Simulation summary

Compound  Symmetry  Functional  Result  measured
AgMo6Se8  R-3, rhombohedral  r2SCAN meta-GGA  interband ε_2 at 3 eV 14; interband ε_2 at 5 eV 13  -
Ra2Nb2O7  Cmc21  r2SCAN meta-GGA  E_hull 14 meV per atom; atomisation energy per atom 6.34 eV atom⁻¹; mass density 7.06 g cm⁻³; SOC-corrected formation energy -3.098 eV atom⁻¹  -
Li5NpO6  C2/m, monoclinic  r2SCAN meta-GGA  ⟨V_Bader⟩(Li) 3.0 Å3; ⟨V_Bader⟩(Np) 12.8 Å3; ⟨V_Bader⟩(O) 14.3 Å3  -
YAgBi2  P4/nmm, tetragonal  r2SCAN+rVV10  atomic volume 25.9 Å^3/atom  -
Ag2PuBr6  P21/c  r2SCAN+rVV10  net magnetization 0.18 T  -
LiBaMnH6  P-6m2, hexagonal  r2SCAN meta-GGA  total magnetic moment per atom 0.33 μ_B/atom  -
Ba3YTc2O9  P63/mmc, hexagonal  r2SCAN meta-GGA  shortest Tc–O bond length 1.94 angstrom; shortest Y–O bond length 2.22 angstrom; shortest Ba–O bond length 2.82 angstrom  -
ScInSn2  P4/mmm  r2SCAN meta-GGA  ħω_p 6.71 eV; rms Fermi velocity ⟨v_F²⟩^(1/2) 9.63 ×10⁵ m/s; electrical resistivity times electron MFP 11.2 ×10⁻¹⁶ Ω m²; ω_p,min 6.68 eV; highest plasma frequency ω_p in any direction 6.73 eV; figure of merit ρλ along the optimal transport axis 11.0 ×10⁻¹⁶ Ω m²  -
C2H7CuNO6P2  P21/c, monoclinic  r2SCAN+rVV10 shifted to the HSE06 gap  energy at which direct absorption first reaches 1 per micrometre 4.47 eV; theoretical onset–gap separation (E_onset − E_gap) 0.07 eV; energy at which direct absorption first reaches 10 per micrometre 5.90 eV; linear absorption coefficient (direct transitions, 589 nm) 0.00 per μm; maximum theoretical PV efficiency for a 0.5-micrometer-thick absorber (direct absorption only) 0.0 %  -
SrGdAuTe2Se  Cmcm  r2SCAN+rVV10  magnitude of the Gd quadrupole coupling constant 131 MHz; highest nuclear quadrupole resonance frequency of gadolinium 67.6 MHz; EFG tensor eigenvalue V_zz for Te 26.3 ×10²¹ V/m²; quadrupole asymmetry parameter for tellurium 0.01; EFG tensor eigenvalue V_zz for Se -14.0 ×10²¹ V/m²; quadrupole asymmetry parameter for selenium 0.82  -
TlMn2O4  C2/c, monoclinic  r2SCAN+U  DOS at E_F 0.14 per eV per atom  -
Tl3SeBr  C2/m, monoclinic  r2SCAN+rVV10  theoretical bandgap 0.58 eV  -
C5H7N11O6  P-1, triclinic  r2SCAN+rVV10  E_hull 560 meV per atom; atomisation energy per atom 4.36 eV atom⁻¹; mass density 1.91 g cm⁻³  -
oP10-CrB4  -  r2SCAN meta-GGA  per-atom electron population of the occupied Cr(3d) states 5.2; centroid of the occupied Cr 3d PDOS (E_F = 0) -3.02 eV; per-atom electron population of the occupied B(2p) states 2.4; centroid of the occupied B 2p PDOS (E_F = 0) -5.71 eV  -
SrPd5Si2  Immm, orthorhombic  r2SCAN meta-GGA  resistivity × MFP, worst axis 26.2 ×10⁻¹⁶ Ω m²  -
CoNiPdPt  I-4m2  r2SCAN meta-GGA  net magnetization 0.85 T; Fermi-level spin polarization -69 %  -
CsLaGeS4  P21/m, monoclinic  r2SCAN+rVV10  E_hull 0.0 meV per atom; atomisation energy per atom 4.61 eV atom⁻¹; mass density 3.95 g cm⁻³  CsLaGeS4 (orthorhombic): density = 3.938 g/cm³ (single crystal, 100 K, calculated from X-ray cell)
C11H13NO3  P21, monoclinic  r2SCAN+rVV10  shortest C–H bond length 1.08 angstrom; shortest C–O bond length 1.22 angstrom; shortest O–N bond length 1.25 angstrom; smallest carbon–carbon separation d_min 1.39 angstrom  -
CaHgSn  P63mc  r2SCAN meta-GGA  average Bader charge of Ca 1.39 e; average Bader charge of Hg -0.88 e; average Bader charge of Sn -0.52 e  -
RbAuPo  Pmma, orthorhombic  HSE06 hybrid DFT  theoretical bandgap 1.30 eV  -
Ca2TiNi3As4  P-4m2, tetragonal  r2SCAN meta-GGA  shortest Ni–As bond length 2.37 angstrom; shortest Ti–As bond length 2.52 angstrom; shortest Ca–As bond length 3.10 angstrom  -
K2BeO2  P21/c  r2SCAN meta-GGA  compression modulus 40 GPa  -
Be3Mn4Si3O12S  P-43n, cubic  r2SCAN+U  average Bader charge of Be 1.77 e; average Bader charge of Mn 1.48 e; average Bader charge of Si 3.32 e; average Bader charge of O -1.66 e; average Bader charge of S -1.30 e  -
LaPdAg2  Cmcm, orthorhombic  r2SCAN meta-GGA  C44 26.5 GPa; C55 35.1 GPa; C66 17.0 GPa  -